With HISS, we obtain for N occupying the oxygen site in a-InGaZnO4 cooled from the melt at 3 K/ps (at an O site originally bonded to Ga at 1.87 Å, Zn at 2.06 Å, In at 2.12 Å, Fermi level at the conduction band minimum, against ½N2 and ½O2) (remark: a learned potential made the glass; not checked against measurements, and a related check on crystals missed; one site in one model) an E_form, charge state +1 of 6.09 eV and an E_form, charge state -1 of 3.08 eV.
With RPBE//rev-vdW-DF2, we obtain for CH3CH2C(C)(O)CHCHC adsorbed on Rh(211) (remark: the same calculation in rev-vdW-DF2 missed its lab check) a ΔEf (vs. CH4(g), H2O(g), H2(g)) of 9.07 eV.
Calculations on CN on N-precovered Ru(0001) (3.9 N/nm²) (1.02 nm² cell) with r2SCAN+rVV10//rev-vdW-DF2 (remark: the same calculation in rev-vdW-DF2 missed its lab check on clean surfaces; the search may have missed a lower arrangement of the layer) yield a ΔEf (vs. CH4(g), NH3(g), H2(g)) of 2.41 eV and a change in adsorption energy relative to the clean surface (positive = weaker binding) of 0.59 eV.
Calculations on the BN adsorbate on Mo(321) with r2SCAN+rVV10//rev-vdW-DF2 (remark: the same calculation in rev-vdW-DF2 missed its lab check) yield a ΔEf (vs. BH3(g), NH3(g), H2(g)) of -2.93 eV.
With RPBE//rev-vdW-DF2, we obtain for the Ir(PF3)2 adsorbate on Ir(111) (remark: the same calculation in rev-vdW-DF2 missed its lab check) an E_f (vs. Ir(s), HF(g), PH3(g), H2(g)) of -3.25 eV.